DFT results

Compound	Space group	Functional	Remark	Mixing energy relative to Sn3Ge3Se4Te2 and Sn3Ge3S4Te2 in the Cm structure [meV/atom]
Sn3Ge3Se3STe2	Cm	SG4	doubtful: it includes the strain energy of another functional's geometry	-0.394